Computed values

wurtzite AlN [P63mc], Sr on Al's site, charge +1, spin 1, about Cs symmetry, nucleus: N with 3 Al at 1.90 to 1.94 Å and 1 Sr at 2.30 Å, with the most spin, mean of 2 alike / r2SCAN on HSE06 geometries / ¹⁴N nuclear quadrupole coupling constant: 4.55 MHz / Voronoi atomic spin population ρ: 0.709 electrons
wurtzite gallium(III) nitride, scandium–nitrogen complex (Sc_Ga–N_i), charge +2, spin 1/2, about Cs symmetry, nucleus: N with 3 Ga at 1.92 to 1.96 Å and 1 Sc at 2.03 Å, 2.8 Å from the atom with the most spin, mean of 2 alike / r2SCAN on HSE06 geometries / ¹⁴N nuclear quadrupole coupling constant: -2.08 MHz / Voronoi atomic spin population ρ: 0.019 electrons